| Formula | System | Method | Remark | Result |
|---|---|---|---|---|
| bare monoclinic HfO2(-111) | Br atom (bonded to 2 Hf of the surface) of reacted SiBr4 (split into Br3Si (on Hf and O) and Br (on Hf)), coverage 0.76 per nm² | r2SCAN on r2SCAN+rVV10 geometries | other products may be lower | initial-state Bader charge of Br (no core hole) -0.68 e; Bader charge on Br in the core-hole state, including the charge of the hole 0.05 e; gain in QTAIM electron population of the adsorbate due to the core hole (exaggerates the charge transfer) 0.23 |
| an extra Br atom in amorphous TiSi | in one cell, at the highest saddle of the easiest endless path, with nearby atoms Ti 2.43, Si 2.53, Ti 2.64, Si 2.68, Ti 2.79, Ti 2.80, Ti 2.82 Å away | DFT-r2SCAN | a learned potential made the glass | Br Bader charge -0.82 e; estimated bromine partial volume v_Br 29.7 Å^3; maximum host-atom displacement d_max (found for silicon) 2.00 Å |